DFT results

Zn$_2$Mn$_2$KAs$_3$ (space group #51)
functional: DFT-r2SCAN
volume: 21.9 Å³ per atom